Computed values

1. MgPd$_{2}$Ag (#123): HSE12s volume 16 Å^3/atom
2. PtSSe (C2/m): rVV10 volume 22 Å^3/atom
3. TaHfWMo (#99): DFT-r2SCAN near-Fermi-level density of states (DOS, window half-width ≈ 0.2 eV) 1.169 states/eV per atom, ⟨v$_{F}$⟩ 4.854 10⁵ m/s, Drude ħω_p (rms average over x, y and z) 7.311 eV, bare in-plane plasma frequency ω$_{p}$,ab 7.450 eV, Drude plasma frequency for light polarized along c 7.025 eV, (ρλ)_avg over directions 5.522 10⁻¹⁶ Ω m²
4. MoNi$_{2}$ (#71), lattice fixed to that of MoPt$_{2}$: DFT-r2SCAN calculated energy gap 0.0 eV
5. In5As2Sb3 (R3m), -0.75% biaxial strain in the (11-20) plane: PET-OMAD-S (machine-learned potential) volume 32 Å^3/atom
6. TiNiAl$_{2}$ (#63), lattice fixed to that of ScNiAl$_{2}$: DFT-r2SCAN mean nearest-neighbour distance 2.476 Å, avg. NN distance at the Ti site (13 neighbors) 2.979 Å
7. Ba$_{2}$HfPtO$_{6}$ (#225): DFT-PBEsol Voigt–Reuss–Hill shear modulus 99.75 GPa, aggregate Young's modulus Y (VRH) 253.0 GPa, single-crystal elastic constant C11 368.9 GPa, single-crystal elastic constant C12 88.24 GPa, single-crystal elastic constant C44 79.15 GPa
8. ordered Hg$_{0.5}$Mg$_{0.5}$S$_{0.75}$Se$_{0.25}$ (#25): r2SCAN+SOC calculated minimum direct band gap 1.254 eV
9. AuSn$_{2}$Sb (#166), +3% (0001) biaxial strain, out-of-plane dimension fixed: SCAN+rVV10 near-Fermi-level density of states (DOS, window half-width ≈ 0.2 eV) 0.503 states/eV per atom, ⟨v$_{F}$⟩ 8.942 10⁵ m/s, strain energy E$_{s}$ 21.72 meV atom⁻¹, mean in-plane stress σ$_{∥}$ (positive = tensile) 4.064 GPa
10. Fe$_{2}$NiSi (#44): PET-OMat-S (machine-learned potential) volume 11 Å^3/atom
11. RbCdAsF$_{6}$ (#149): DFT-r2SCAN (remark: doubtful) directional harmonic mean hole mass ⟨1/m$_{h}$*⟩⁻¹ 6.359 m_e
12. BaIrNiGa (R3m): DFT-PBEsol softest optical mode frequency at q = 0 (negative if unstable) 56.26 cm-1, phonon-induced electrical resistivity parallel to the basal plane at 300 K 59.61 μΩ·cm, ρ$_{c}$ (phonon-limited, 300 K) 284.0 μΩ·cm, electron-phonon coupling constant λ 0.339, mean free path l$_{e}$ of conduction electrons at 300 K 3.824 nm
13. ordered Rb$_{0.8}$Cs$_{0.2}$H (#166): AFQMC crystal binding energy relative to isolated atoms 1.783 eV per atom
14. Al$_{5}$N$_{4}$As (#44): PET-OMat-S (machine-learned potential) Debye temperature derived from elastic moduli 718.9 K
15. MgZn$_{2}$F$_{6}$ (#162), at 12 gigapascals: HSE06+BSE E$_{B}$ of the lowest-lying direct exciton 1.573 eV, energy of the lowest optically active exciton 6.583 eV, refractive index at 589 nm including excitonic effects 1.532
16. ordered KNa$_{0.5}$Li$_{0.5}$Se (#115): DFT-r2SCAN volume 27 Å^3/atom